Crystal; Space group; Theory; Remark; Energy of mixing from SrMnSn and SrMnGe in the P4/nmm structure [meV/atom]
Sr4Mn4SnGe3; I4mm; PBEsol; "not the ground state; doubtful: the cell and its end members may not have kept one structure"; 44.61